Simulation summary

ordered Hf0.5Zr0.5O2 [#7], silicon at the hafnium position (SiHf), polar orthorhombic phase, Hf and Zr in alternate (001) planes, charge -1, spin 1/2, about C1 symmetry, nucleus: Zr with 7 O at 2.09 to 2.29 Å, 3.34 Å from the atom with the most spin | DD-PBE0 on HSE06 geometries | quadrupolar coupling constant of ⁹¹Zr 19.6 MHz | Voronoi spin population of the atom 0.005 electrons
monoclinic ZrO2 [#14], oxygen divacancy (VO–VO), charge -1, spin 1/2, on the O site with 4 Zr at a mean 2.21 Å and the O site with 4 Zr at a mean 2.21 Å, about Ci symmetry, nucleus: Zr with 6 O at 2.05 to 2.26 Å, 3.46 Å from the atom with the most spin, mean of 2 alike | DFT-HSE06 (remark: not checked against measurements) | quadrupolar coupling constant of ⁹¹Zr -37.8 MHz | quadrupole asymmetry parameter 0.15
alpha-Al2O3, zirconium at the aluminum position (ZrAl), charge -1, spin 1, about C3 symmetry, nucleus: Zr with 6 O at 2.12 to 2.23 Å, part of the defect and with the most spin | DFT-HSE06 (remark: not checked against measurements) | quadrupolar coupling constant of ⁹¹Zr -64.6 MHz | quadrupole asymmetry parameter 0.00
alpha-quartz SiO2, zirconium–hydrogen complex (Zr(Si)–H(i)), charge 0, spin 1/2, about C1 symmetry, nucleus: Zr with 4 O at 1.93 to 2.19 Å, part of the defect and with the most spin | DD-PBE0 on HSE06 geometries (remark: not checked against measurements; this charge is never the stable one; the sign means little, as η is near 1) | quadrupolar coupling constant of ⁹¹Zr 48.2 MHz